{"formula": "Cr2CuTe4", "sg": "Fd-3m, No. 227", "xc": "PBEsol", "phonon-limited resistivity at 300 K along the best direction [μΩ cm]": 59.05, "mean spin polarisation of a current that phonons alone scatter [%]": -69, "size of the mean spin polarisation of a current that phonons alone scatter [%]": 69, "largest spin polarisation along any direction of a current that phonons alone scatter [%]": 69}
{"formula": "Mg5Al6O14", "sg": "P2/m", "xc": "r2SCAN", "net magnetic moment [μB per atom]": 0.00}
{"formula": "aluminium trifluoride", "sg": "P6322, No. 182", "xc": "r2SCAN", "density [g/cm³]": 3.59, "energy above competing phases [meV/atom]": 51, "cohesive energy [eV/atom]": 5.38, "experiment": "AlF3 (R-3c): cohesive energy 510 kcal/mol (298 K); AlF3 (trigonal, R-3c): density 3.1 g/cm³"}
{"formula": "SnGaInCdP4", "sg": "I-4, No. 82", "xc": "HSE06", "formation energy [eV per atom]": -0.28}
{"formula": "FeErC", "sg": "P42/mmc, No. 131", "xc": "r2SCAN", "formation energy [eV per atom]": -0.32}
{"formula": "BaCdPF", "sg": "P4/nmm", "case": "temperature: 300", "xc": "r2SCAN", "lattice thermal conductivity along c at 300 K by the Boltzmann equation in r2SCAN [W/(m K)]": 2.86}
{"formula": "Al3Zr5C", "sg": "P63/mcm, No. 193", "xc": "r2SCAN", "ratio of the second-greatest to the greatest of the three principal plasma energies": 0.39, "share of sunlight that a flat surface absorbs [%]": 44, "transmittance of daylight through a film 10 nm thick [%]": 24, "plasmonic quality −ε1/ε2 at 633 nm": 0.05, "reflectance at 633 nm [%]": 54, "contrast of the reflectance between polarisations at 633 nm [points]": 6}
{"formula": "ScCuOSe", "sg": "P4/nmm, No. 129", "xc": "r2SCAN", "calculated band gap [eV]": 1.51}
{"formula": "SrBa4O4", "sg": "R-3m, No. 166", "xc": "r2SCAN", "width of the clear window above the lowest plasmon [eV]": 1.94, "width of the hyperbolic range of photon energy [eV]": 0.10, "chroma C*": 6, "lightness L*": 33, "redness a*": 6, "yellowness b*": -1}
{"formula": "Cu2YLa2O4Se2", "sg": "I4/mmm, No. 139", "xc": "r2SCAN", "lowest plasma frequency of any direction [eV]": 0.57, "highest plasma frequency of any direction [eV]": 2.12, "plasma frequency along a [eV]": 2.12, "plasma frequency along b [eV]": 2.12, "plasma frequency along c [eV]": 0.57, "root-mean-square Fermi velocity [10⁵ m/s]": 2.25}
{"formula": "AgBiTe2", "sg": "R3m", "xc": "r2SCAN", "calculated band gap [eV]": 0.72, "experiment": "AgBiTe2 (rocksalt (B1), Fm-3m): band gap 0.3 eV"}
{"formula": "Al17Cu12", "sg": "I-43m, No. 217", "case": "wavelength: 1240, thickness: 10", "xc": "r2SCAN, from the optical spectrum", "plasma energy of the free electrons [eV]": 5.59}